Simulation summary

When CaRb₂P₂O₆ in R-3m, no. 166 is calculated with HSE, the theoretical band gap E_g is 6.35 eV.
When antiperovskite Co₃MgC is calculated with r²SCAN, the maximum local moment m_max is 1.24 Bohr magnetons, the J_s is 0.00 T, the magnitude of the spin polarization at the Fermi level is 0.00 % and the min(E_non-FM) − E_FM is -34 meV per magnetic atom.
When GdIBr₂ in C2/m, no. 12 is calculated with rev-vdW-DF2, the atomic volume is 38.3 A^3/atom.
We ran the study of a defect (r²SCAN, against HSE06's band edges) on interstitial Br in Al2SiTe in I-42d and found that its energy of formation of the defect with the Fermi energy at the gap centre, in the growth limit that favours it is 3.00 eV and its interstitial formation energy at mid-gap (elemental reference) is 1.13 eV.
We ran r²SCAN+rVV10 on TiPdTe₂ in P2₁/c, no. 14 and found that its E_exfol is 21.8 meV Å⁻².
We ran GGA-PBEsol on FeB-type PtY and found that its atomic volume is 21.4 A^3/atom.
We ran r²SCAN on CuRbF₅ in P4/mmm, no. 123 and found that its rigidity modulus is 19 GPa and its Young's modulus is 47 GPa.
We ran r²SCAN on a neutral missing Co atom in full-Heusler AlMnCo₂ and found that its change in net magnetic moment per vacancy is 1.95 Bohr magnetons.
When the (01-12) surface plane of Ir₃NiPr₂ in R-3m, no. 166 is calculated with RPBE, the adsorption energy of CO calculated with the RPBE functional is -2.89 eV.
When MgZr2Be2 in P4/mbm is calculated with r²SCAN, the atomic volume is 16.9 A^3/atom.
We ran r²SCAN on In₅Pt₃Y₂ in Cmc2₁, no. 36 and found that its total magnetic moment per atom is 0.00 μB/atom.
When ZnAg₂GeTe₄ in I-4, no. 82 is calculated with r²SCAN+rVV10, the elongation of the crystal's equilibrium form is 1.05, the equilibrium crystal shape (ECS) flatness is 1, the Wulff-averaged surface energy is 0.435 J/m2, the 5 nm particle formation energy is -0.077 eV atom⁻¹ and the sphericity (Wulff construction) is 0.93.
We ran GGA-PBEsol on Ga₈Pd₁₆Zr₇Sb in Fm-3m, no. 225 and found that its formation enthalpy is -0.70 eV atom⁻¹.
We ran HSE on PdSr₃As₂ in Pnma, no. 62 and found that its theoretical band gap E_g is 0.58 eV.
When SnZnMgO₄ in P4₁22, no. 91 (put: donor, on: cation, density: saturated, kelvin: 300, level: hse06-edges) is calculated with py-sc-fermi, on r²SCAN's energies with HSE06's band edges, the log₁₀ of the 300 K free-electron density in electrons per cubic centimeter is 15.3, the log₁₀ N_D (dissolved donors, cm⁻³) is 18.9 and the Fermi level position below the conduction band minimum at 300 K is 0.20 eV.
We ran HSEsol on TaCs₁₀AsS₈Cl₄ in Imm2, no. 44 and found that its theoretical band gap in the presence of spin-orbit coupling is 3.55 eV, its density is 3.51 g/cm3 and its energy above the convex hull of competing phases is 50 meV/atom.